Simulation summary

- Ba2PI in R-3m, neutral P-on-I antisite, 28-atom cell: r2SCAN mean outward shift of the defect site's first shell of neighbours -0.142 Å, largest shift of a host atom 0.143 Å